With PET-OMAD-S+D3(BJ) (machine-learned potential), we obtain for a (1 1 0)-oriented γ-lithium metaborate surface (6.0 Å film) a surface energy per unit area of 1.27 J m⁻².

With PET-OMat-S (machine-learned potential), we obtain for a (0 1 0)-oriented MnP-type palladium monogermanide surface (Pnma) (3.6 Å film) a surface energy per unit area of 0.78 J m⁻².

Calculations on a (11-20)-oriented TaNbCN surface (R-3m) (6.3 Å film) with PET-OMAD-S (machine-learned potential) yield a surface energy per unit area of 2.96 J m⁻².

With PET-OMat-S (machine-learned potential), we obtain for a (0 0 1)-oriented BaAg2SnSe4 surface (I222) (8.6 Å film) a surface energy per unit area of 0.18 J m⁻².

Calculations on a (0 0 1)-oriented AlSc2N3 surface (Immm) (9.2 Å film) with PET-MAD-S 1.6 (machine-learned potential) yield a surface energy per unit area of 2.95 J m⁻².

Calculations on the (11-20) surface of CuPt-ordered InGaSb2 (R3m) (6.7 Å film) with MACE-MPA-0 (machine-learned potential) yield a surface energy per unit area of 0.39 J m⁻².

Calculations on the (111) surface of In (Im-3m) (6.4 Å film) with DFT (LDA) (remark: doubtful: it includes the strain energy of another functional's geometry) yield a surface energy per unit area of 0.53 J m⁻². Experiment gives In (phase not stated) a mean surface energy of 0.674 J/m² (high temperature, printed temperature unit doubtful).

With DFT-PBEsol, we obtain for a (1 0 0)-oriented Co2Sb surface (P4/nmm) (5.6 Å film) a surface energy per unit area of 1.54 J m⁻².

Calculations on a (0 0 1)-oriented rutile-type rhodium(IV) oxide surface (4.7 Å film) with DFT-PBEsol (remark: doubtful: it includes the strain energy of another functional's geometry) yield a surface energy per unit area of 2.42 J m⁻².

With DFT-PBE, we obtain for a (11-20)-oriented FeCoSi4 surface (R-3m) (3.8 Å film) (remark: doubtful) a surface energy per unit area of 1.53 J m⁻².

Calculations on the (100) surface of TiMoAl4 (P2/m) (6.1 Å film) with EAM (force field) yield a surface energy per unit area of 1.47 J m⁻².

With TPSS, we obtain for a (0 1 0)-oriented Sn3SeTe2 surface (C2/m) (6.6 Å film) (remark: doubtful: it includes the strain energy of another functional's geometry) a surface energy per unit area of 0.43 J m⁻².

Calculations on the (110) surface of TiRuNiAl (P4mm) (8.7 Å film) with DFT (LDA) (remark: doubtful: it includes the strain energy of another functional's geometry) yield a surface energy per unit area of 2.37 J m⁻².

With MACE-MPA-0 (machine-learned potential), we obtain for the (11-20) surface of HfNbCN (P-6m2) (7.4 Å film) a surface energy per unit area of 1.73 J m⁻².

Calculations on a (11-20)-oriented In2NP surface (R3m) (5.7 Å film) with SevenNet-l3i5 (machine-learned potential) yield a surface energy per unit area of 0.60 J m⁻².

Calculations on a (1 0 0)-oriented SrSnP surface (P4/nmm) (4.3 Å film) with PET-MAD-S 1.6 (machine-learned potential) yield a surface energy per unit area of 0.72 J m⁻².

With PET-OMat-S+D3(BJ) (machine-learned potential), we obtain for a (0001)-oriented hexagonal lutetium sesquioxide surface (17.3 Å film) a surface energy per unit area of 1.09 J m⁻².

With SevenNet-l3i5 (machine-learned potential), we obtain for the (100) surface of ZrTiO4 (C2/m) (18.2 Å film) a surface energy per unit area of 0.81 J m⁻².

With DFT-PBEsol, we obtain for the (11-20) surface of LaYO3 (P3m1) (5.7 Å film) a surface energy per unit area of 1.27 J m⁻².

With DFT-PBE, we obtain for a (1 1 0)-oriented B2 FeCo surface (Pm-3m) (8.0 Å film) a surface energy per unit area of 2.29 J m⁻².

Calculations on a (1 0 0)-oriented Y2Pd2Pb surface (P4/mbm) (11.6 Å film) with DFT (LDA) (remark: doubtful: it includes the strain energy of another functional's geometry) yield a surface energy per unit area of 1.39 J m⁻².

With DFT-PBEsol, we obtain for the (100) surface of ZrHfO4 (I-4m2) (8.1 Å film) (remark: doubtful: it includes the strain energy of another functional's geometry) a surface energy per unit area of 1.02 J m⁻².

With revPBE, we obtain for the (11-20) surface of YNbN2S (P-6m2) (7.3 Å film) (remark: doubtful: it includes the strain energy of another functional's geometry) a surface energy per unit area of 0.46 J m⁻².

With MACE-MPA-0 (machine-learned potential), we obtain for a (0 0 1)-oriented rock-salt columbium carbide surface (6.7 Å film) a surface energy per unit area of 1.67 J m⁻². In experiments on NbC (Fm-3m), the mean surface energy is 2.35 J/m².